Calculated properties

Ga2PAs (P2_1/m, no. 11); PET-OMAD-S (machine-learned potential); bulk modulus: 65 GPa
Cs4Bi3SbN4 (Cm); GGA-PBEsol (remark: doubtful: the cell isn't fully relaxed); bulk modulus: 11 GPa